Calculated properties

(131) orthorhombic LaNiPb3 surface (Cmmm, no. 65), spin-paired calculation / r2SCAN / work function 3.7 eV
(01-12) rhombohedral Sc2MoAl3 surface (R-3m, no. 166) / r2SCAN / work function 3.8 eV
Nb2S3 (Pnma), (100) surface / r2SCAN / work function 6.2 eV
(100) orthorhombic AcCu3 surface (Immm, no. 71) / r2SCAN+rVV10 / work function 3.4 eV